monoclinic NiPt3W(010) slab (C2/c), slab thickness = 13.7 Å by WC → N(E) within ~0.2 eV of EF 0.909 states/eV per atom
orthorhombic B2Cr2Ni(010) slab (Immm), slab thickness = 10.8 Å by TM → N(E) within ~0.2 eV of EF 0.661 states/eV per atom